Computed values

With PBE+D2, we obtain for tetragonal O6Sr2TiZr (P4/mbm, no. 127) (remark: doubtful: it includes the strain energy of another functional's geometry) an E − E(I4/m ordering) of 4.566 meV per atom.

Calculations on Sr2MgWO6 (P4/mcc) with DFT (PBEsol) yield an E − E(I4/m ordering) of 99.22 meV per atom.

With DFT-LDA, we obtain for tetragonal O6RuSnSr2 (P4/mbm, no. 127) (remark: doubtful: it includes the strain energy of another functional's geometry) an E − E(I4/m ordering) of -42.27 meV per atom.

With PBE+U, we obtain for tetragonal HfO6Sr2Ti (P4/mbm, no. 127) (remark: doubtful: it includes the strain energy of another functional's geometry) an E − E(I4/m ordering) of 2.121 meV per atom.